At the ωB97X-D3(BJ) level, gaseous TiCl3(acac)⁻ (doublet, anion of: (acetylacetonato)trichlorotitanium) shows a shortest Ti-Cl distance (center to ligand) of 2.307 Å, a longest Ti-Cl distance (center to ligand) of 2.350 Å, a shortest Ti-O distance (center to ligand) of 1.994 Å, a longest Ti-O distance (center to ligand) of 2.127 Å, a smallest Cl-Ti-Cl angle of 96 degrees and a largest Cl-Ti-Cl angle of 123 degrees.
At the ωB97X-D3(BJ) level, gaseous TiCl4(PH3)⁻ (doublet, anion of: tetrachloro(phosphine)titanium) shows a shortest Ti-Cl distance (center to ligand) of 2.310 Å, a longest Ti-Cl distance (center to ligand) of 2.321 Å, a Ti-P distance of 2.630 Å, a smallest Cl-Ti-Cl angle of 97 degrees, a largest Cl-Ti-Cl angle of 121 degrees and a smallest Cl-Ti-P angle of 78 degrees.
According to PBE0-D3(BJ), gaseous TiCl3(SMe) has a shortest Ti-Cl distance (centre to ligand) of 2.167 Å, a longest Ti-Cl distance (centre to ligand) of 2.185 Å, a Ti-S distance (centre to ligand) of 2.231 Å, an intrinsic atomic orbital charge on the central Ti of 1.13 e and a Bader charge on the central Ti of 1.99 e.
At the ωB97X-D3(BJ) level, gaseous TiCl3(OCH2CF3)⁻ (doublet, anion of: trichloro(2,2,2-trifluoroethoxo)titanium) shows a shortest Ti-Cl distance (center to ligand) of 2.294 Å, a longest Ti-Cl distance (center to ligand) of 2.310 Å, a Ti-O distance of 1.850 Å, a smallest Cl-Ti-Cl angle of 109 degrees, a largest Cl-Ti-Cl angle of 111 degrees and a smallest Cl-Ti-O angle of 102 degrees.